First-principles data

Task: estimate the hybrid DFT (HSE06) result for a neutral vacancy on the Ga sublattice (V_Ga) (site 2 of 3) in Ga3Al2As4Sb [Cm, no. 8] (periodic cell with 30 atoms).
Answer: theoretical max. energy gap near E_F 1.362 eV and theoretical energy separation between the highest filled and lowest empty states 0.000 eV

Task: estimate the r²SCAN+D4 result for Se substituting for I in FrICl2 [R-3m] (1 in 8).
Answer: theoretical max. energy gap near E_F 1.785 eV and theoretical energy separation between the highest filled and lowest empty states 0.000 eV